Simulation summary

| compound | case | functional | remark | result |
|---|---|---|---|---|
| Si-for-Ni substitution at the (101) twin boundary of MnP-structure NiSi | segregant areal density 0.99 nm^-2 | r²SCAN | a lower structure may exist | smallest distance between an silicon atom and any nickel atom 2.28 Å; minimum Si-Si internuclear distance 2.52 Å; silicon solute charge by Bader partitioning 0.20 e; expansion normal to the boundary relative to the clean boundary 0.04 Å |
| substitutional Si on the Ni site at the Σ5(210)[001] symmetric tilt grain boundary of CsCl-type NiAl | segregant areal density 1.36 nm^-2 | r²SCAN | - | smallest distance between an silicon atom and any nickel atom 2.27 Å; smallest distance between an silicon atom and any aluminum atom 2.51 Å; silicon solute charge by Bader partitioning -0.96 e; expansion normal to the boundary relative to the clean boundary 0.04 Å |